Simulation summary

Q: What does r2SCAN+rVV10 give for BaIn2As2 (P2/m)?
A: The magnetic moment is 0.00 μB/atom.

Task: estimate the r2SCAN+rVV10 result for Ag1 As1 Cs2 Se4 (Fddd, No. 70).
Answer: magnetic moment 0.00 μB/atom

Q: What does r2SCAN+U give for Ca4 Co1 O5 (C2/m, No. 12) (remark: the magnetic order is undecided)?
A: The magnetic moment is 0.30 μB/atom.

Q: What does r2SCAN+rVV10 give for Cr2 Cs3 F6 H3 (P3m1, No. 156)?
A: The magnetic moment is 0.00 μB/atom.

Q: What does DFT-r2SCAN give for Ce1 Ga1 Ir1 (P-62m, No. 189)?
A: The magnetic moment is 0.00 μB/atom.

Task: estimate the DFT-PBE result for Mn5O8 (F-43m).
Answer: magnetic moment 0.38 μB/atom

Q: What does DFT-r2SCAN give for B2 Ge1 Mo2 (Cmcm, No. 63)?
A: The magnetic moment is 0.00 μB/atom.

Q: What does r2SCAN+rVV10 give for Sr(OH)2·H2O (Pmc21, No. 26)?
A: The magnetic moment is 0.00 μB/atom.

Task: estimate the DFT-r2SCAN result for Cl1 Li3 Nb2 S4 (R-3m, No. 166).
Answer: magnetic moment 0.00 μB/atom

Q: What does HSEsol give for Cd1 Ga1 Li3 S4 (I-4, No. 82)?
A: The magnetic moment is 0.00 μB/atom.

Task: estimate the HSEsol result for Al2 Cd1 Li2 Te5 (C2, No. 5).
Answer: magnetic moment 0.00 μB/atom

Q: What does r2SCAN+U+rVV10 give for F4 Fe1 Tl1 (P4/mbm, No. 127)?
A: The magnetic moment is 0.00 μB/atom.

Task: estimate the DFT-r2SCAN result for As1 Ba2 Sb1 (P31m, No. 157).
Answer: magnetic moment 0.00 μB/atom

Task: estimate the r2SCAN+U result for Co2 O6 Re1 (P42nm, No. 102).
Answer: magnetic moment 0.00 μB/atom

Q: What does DFT-r2SCAN give for O1 Po1 S1 (P4/nmm, No. 129)?
A: The magnetic moment is 0.00 μB/atom.

Q: What does DFT-r2SCAN give for CaV2As2 (I4/mmm)?
A: The magnetic moment is 0.00 μB/atom.